{"formula": "InGaZnO4 quenched into the amorphous state at 3 K ps⁻¹", "case": "O atom (bonded to 2 In and 1 Ga; 3.82 Å from the defect) at an O vacancy (charge +2; the missing O was bonded to 1 Ga and 2 Zn; nearest metals Ga at 2.0 Å, Zn at 2.1 Å, Zn at 2.7 Å, Ga at 3.1 Å and Ga at 3.1 Å)", "xc": "HSE06 on r2SCAN geometries", "remark": "such values missed their lab check; a learned potential made the glass; the structure isn't a minimum in HSE06; includes a lasting rearrangement of the glass", "quadrupole coupling C_Q of ¹⁷O [MHz]": 5.01}